Computed values

YSc2GaN4 (Pmmm), on the lattice of YSc2InN4 | TASK | calculated band gap E$_{g}$: 1.47 eV
orthorhombic ordered Ge$_{0.25}$Si$_{0.75}$ (Pmmn), -1.5% (001) biaxial strain | HSE | calculated band gap E$_{g}$: 0.96 eV